According to r2SCAN ΔSCF, an In atom (neighbours O at 2.12, 2.15, 2.19 and 2.21 Å; H at 1.80 Å; nearest metal Ga at 3.31 Å; 1.8 Å from the defect) at an O vacancy holding one H (charge +1; as H on metal; the missing O was bonded to 1 In and 2 Ga; nearest metals In at 2.0 Å, Ga at 2.7 Å, Ga at 2.9 Å, Zn at 3.2 Å and Zn at 3.3 Å) in low-density amorphous structure of InGaZnO₄ at 4.75 grams per cubic centimetre (remark: not checked against measurements; a learned potential made the glass; includes a lasting rearrangement of the glass; without the cell's charged background, about 0.2 eV higher per unit of positive charge) has an In 3d chemical shift in binding energy, referenced to the average of all In sites in the defect-free film of 0.09 eV.